{"compound": "Rh2Zr13", "space_group": "P-1, #2", "method": "DFT (r2SCAN)", "minimum Zr–Rh interatomic distance [angstrom]": 2.64, "Zr–Zr nearest-neighbor distance [angstrom]": 2.89}
{"compound": "C12H12CdI2N6", "space_group": "P-1, #2", "method": "r2SCAN+rVV10", "m_h* (DOS) [m_0]": 3.0, "effective valence band density of states (300 K) [cm⁻³]": 1.3e+20, "splitting of the top two valence bands [eV]": 0.37}
{"compound": "BeCo2Ge", "space_group": "Fm-3m, #225", "method": "DFT (r2SCAN)", "real part of the relative permittivity at 633 nm": 1.6, "imaginary part of the dielectric function at 633 nm": 18}
{"compound": "W3Y2Ba6O18", "space_group": "R-3m, #166", "method": "DFT (r2SCAN)", "per-atom electron population of the occupied Ba(5p) states": 5.9, "normalized first moment of the occupied Ba 5p projected density of states about the VBM [eV]": -10.68, "per-atom electron population of the occupied Y(4d) states": 1.3, "normalized first moment of the occupied Y 4d projected density of states about the VBM [eV]": -2.49, "per-atom electron population of the occupied W(5d) states": 3.1, "normalized first moment of the occupied W 5d projected density of states about the VBM [eV]": -3.96}
{"compound": "C6H4CoN4O2", "space_group": "P212121", "method": "r2SCAN+rVV10", "K/μ": 2.09, "P-wave velocity V_P [km s⁻¹]": 3.80, "shear wave velocity [km s⁻¹]": 2.05, "average speed of sound [km s⁻¹]": 2.29, "Debye temperature (Θ_D) [K]": 309, "amorphous limit of the lattice thermal conductivity [W m-1 K-1]": 0.90}
{"compound": "Cu3Ti4O12", "space_group": "Im-3", "method": "DFT (r2SCAN)", "absorptive part of the interband relative permittivity at 0.5 eV": 0.00, "absorptive part of the interband relative permittivity at 0.75 eV": 0.00, "absorptive part of the interband relative permittivity at 1 eV": 0.34, "absorptive part of the interband relative permittivity at 1.25 eV": 1.5, "absorptive part of the interband relative permittivity at 1.5 eV": 3.6, "absorptive part of the interband relative permittivity at 2 eV": 5.3}
{"compound": "GaPt3Pd4", "space_group": "C2/m, #12", "method": "DFT (r2SCAN)", "atomic volume [Å^3/atom]": 14.9}
{"compound": "Cs3H3P2O8", "space_group": "Cm, #8", "method": "r2SCAN with spin–orbit coupling", "VB spin splitting [meV]": 0.00, "magnitude of the conduction-band spin splitting [meV]": 0.00}
{"compound": "Al6Cu5", "space_group": "Immm, #71", "method": "DFT (r2SCAN)", "elastic modulus c44 [GPa]": 65.6, "elastic modulus c55 [GPa]": 0.5, "elastic modulus c66 [GPa]": 73.5}
{"compound": "Pd12MgLa3", "space_group": "P4/mmm, #123", "method": "DFT (r2SCAN)", "plasma frequency [eV]": 3.65, "rms electron group velocity at E_F [×10⁵ m/s]": 4.34, "figure of merit ρ_0λ [×10⁻¹⁶ Ω m²]": 19.6, "ħω_p,min [eV]": 2.91, "highest plasma frequency ω_p in any direction [eV]": 3.96, "ρ × λ (best axis) [×10⁻¹⁶ Ω m²]": 16.2}
{"compound": "Au2CaSr2", "space_group": "P4/mbm, #127", "method": "DFT (r2SCAN)", "CIELAB lightness L*": 86, "CIELAB a*": 1, "CIE 1976 b* coordinate": 5, "chroma (C*_ab)": 5}
{"compound": "SnCs4S4", "space_group": "P4_2/nmc, #137", "method": "r2SCAN+rVV10", "minimum Sn–S interatomic distance [angstrom]": 2.40, "minimum Cs–S interatomic distance [angstrom]": 3.49}